Crystal; Space group; Theory; Calculated largest energy gap near the Fermi level [eV]; Calculated gap between the highest occupied and lowest unoccupied levels [eV]
Mg2O3Zn; P3m1, No. 156; LDA; 1.823; 1.823